Computed values

Within r2SCAN meta-GGA, Eu-151 Mossbauer data on Ra2EuBiO6 (C2/m) is found to have a Eu isomer shift relative to EuF3 of 2.5 mm/s.